an isolated pair of neutral Cl and Ru atoms, lowest electronic state found, head-on collision, by centre-of-mass energy by scalar-relativistic CCSD(T) (remark: not checked against measurements) -> minimum approach distance at an energy of 1000 eV 0.554 Å, minimum approach distance at an energy of 3000 eV 0.3793 Å
gaseous Pd(CO)4, name: tetracarbonylpalladium by ωB97M-V//ωB97X-D3(BJ) (remark: not checked against measurements) -> ionization energy without geometry relaxation 8.86 eV, adiabatic ionisation energy 7.96 eV, adiabatic electron affinity (anion is a weakly bound complex of fragments) 0.32 eV, vertical electron detachment energy of the weakly bound anionic fragment complex 0.84 eV